First-principles data

compound	case	method	remark	TS energy shift, covered minus clean surface, gas-referenced [eV]
reaction Ni(CH2CHCH2)(Cp)* → Ni(CH2CHCH2)* + (Cp)* on Ni/Si-terminated NiSi(111) precovered with 4.3 I per nm²	simulation cell of 1.16 nm² in the surface plane	RPBE//rev-vdW-DF2	the layer rearranges into a higher form than its reference, and a lower one may exist; the clean surface was searched harder than the layer; DFT didn't follow the whole path; it binds differently on the clean surface; the clean surface's value is doubtful	1.96
reaction Rh(acac)(cod)* → Rh(cod)* + acac* on Rh(111) precovered with 4.5 C2H5 per nm²	1.57 nm² cell, acac: acetylacetonate, cod: 1,5-cyclooctadiene	RPBE//rev-vdW-DF2	the barrier may be too high, as the path starts above the reactants' lowest state; it binds differently on the clean surface; the clean surface's value is doubtful	4.85
elementary step BH3* → BH2* + H* on the Ru(0001) surface precovered by 3.1 Me-amd nm⁻²	1.59 nm² cell, Me-amd: N,N'-dimethylacetamidinate	optB88-vdW//rev-vdW-DF2	the same calculation in rev-vdW-DF2 missed its lab check on clean surfaces' barriers; the clean surface's cell may differ in width	0.19
the reaction MoBr4* → MoBr3* + Br* on Mo(110) precovered with 3.6 C2H5 per nm²	1.12 nm² cell	r2SCAN+rVV10//rev-vdW-DF2	the same calculation in rev-vdW-DF2 missed its lab check on clean surfaces' barriers; the saddle has no imaginary mode on a rigid slab; the clean surface's value is doubtful; an earlier saddle may be higher; further bonds break past the saddle	1.86
SiH3CH3* dissociation into SiH2CH3* and H* on Si-terminated Mo3Si(110) with 7.4 preadsorbed Br atoms per nm²	simulation cell of 1.35 nm² in the surface plane	optB88-vdW//rev-vdW-DF2	the same calculation in rev-vdW-DF2 missed its lab check on clean surfaces' barriers; the layer rearranges into a higher form than its reference, and a lower one may exist; it binds differently on the clean surface	1.74
hydrogen loss from adsorbed H2O (H2O* → OH* + H*) on the Ir(211) slab carrying 1.6 preadsorbed C5H4Me groups per nm²	simulation cell of 1.82 nm² in the surface plane	RPBE//rev-vdW-DF2	the clean surface's cell may differ in width	0.03
reaction Cu(P(CH3)3)(Cp)* → Cu(P(CH3)3)* + (Cp)* on Al-terminated θ-CuAl2(001) precovered with 6.6 CH3 per nm²	simulation cell of 1.83 nm² in the surface plane	optB88-vdW//rev-vdW-DF2	the same calculation in rev-vdW-DF2 missed its lab check on clean surfaces' barriers; the saddle has no imaginary mode on a rigid slab; the surface itself rearranges; the layer rearranges into a higher form than its reference, and a lower one may exist; it binds differently on the clean surface	1.65
Si2Cl6* dissociation to SiCl2SiCl3* + Cl* on the Co/Si termination of CoSi(100), Cl-precovered at 6.8 nm⁻²	simulation cell of 1.17 nm² in the surface plane	r2SCAN+rVV10//rev-vdW-DF2	the same calculation in rev-vdW-DF2 missed its lab check on clean surfaces' barriers; the slab's lower magnetic state isn't used; it binds differently on the clean surface	3.57
*CH2CHCHN(CH2)CH2 decomposition to *CH2NCH2 + *CH2CHCH over the Si-terminated (111) facet of NiSi2 already covered by 7.8 O adatoms per nm²	simulation cell of 1.15 nm² in the surface plane	rev-vdW-DF2	this method missed its lab check on clean surfaces' barriers; the layer has a lower arrangement that the search missed; the surface itself rearranges; counts from the reactant's rearranged layer; the search may have missed a lower arrangement of the layer; may include a further rebuilding of the surface	0.30
reaction Al(N(CH3)2)3* → Al(N(CH3)2)2* + N(CH3)2* on Al-terminated RuAl(100) precovered with 16.1 O per nm²	simulation cell of 1.61 nm² in the surface plane	r2SCAN+rVV10//rev-vdW-DF2	the same calculation in rev-vdW-DF2 missed its lab check on clean surfaces' barriers; the surface itself rearranges; counts from the reactant's rearranged layer; the top may be too high, as its layer is in a higher form than the reactant's; may include a further rebuilding of the surface; only an estimate, as no saddle converged	0.29
SiH3Cl* → SiH2Cl* + H* on Si-terminated CoSi2(111) with 3.4 EtCp nm⁻² preadsorbed	simulation cell of 1.49 nm² in the surface plane	r2SCAN+rVV10//rev-vdW-DF2	the same calculation in rev-vdW-DF2 missed its lab check on clean surfaces' barriers; the layer has a lower arrangement that the search missed; the clean surface's cell may differ in width; DFT didn't follow the whole path; the clean surface's value is doubtful; it binds differently on the clean surface	0.92
reaction Ni(CH2CHCH2)(Cp)* → Ni(CH2CCH2)(Cp)* + H* on Ni-terminated δ-Ni2Si(100) (axes b < a < c) precovered with 13.4 Si per nm²	simulation cell of 1.05 nm² in the surface plane	RPBE//rev-vdW-DF2	the surface itself rearranges; it binds differently on the clean surface	1.06
reaction Si2H6* → 2 SiH3* on Si-terminated MnP-type RhSi(011) (axes b < a < c) precovered with 12.6 Si per nm²	simulation cell of 1.58 nm² in the surface plane	RPBE//rev-vdW-DF2	the search may have missed a lower arrangement of the layer; the clean surface was searched harder than the layer; it binds differently on the clean surface; the clean surface's value is doubtful	0.52
the reaction WBr5* → WBr4* + Br* on Si-terminated tetragonal WSi2(112) precovered with 6.4 Cl per nm²	1.24 nm² cell	rev-vdW-DF2	this method missed its lab check on clean surfaces' barriers; the layer has a lower arrangement that the search missed; the surface itself rearranges; the layer rearranges into a higher form than its reference, and a lower one may exist; may include a further rebuilding of the surface; it binds differently on the clean surface	2.81